First-principles data

Ruddlesden-Popper SnBa2O4 by DFT-r2SCAN → Fröhlich binding energy for holes 237 meV, Fröhlich polaron binding energy E_p (electron) 106 meV
W2SeS3 in Pm by DFT-r2SCAN → Fröhlich binding energy for holes 0.3 meV, Fröhlich polaron binding energy E_p (electron) 0.2 meV